Calculated properties

At the r2SCAN meta-GGA level, the recoil ejection of H from the surface of H-terminated Si(111) (one H per surface Si) after addition of 0.9 HCl per nm² (H knocked outward at 0° to the surface normal, no atom higher, 1 H-Si bond to the substrate, 1.15 nm² supercell at 0 K) (remark: Bader's method divides the host's own bonds unreliably) shows an average Bader charge on the bonded Si neighbours prior to recoil of 0.62 e.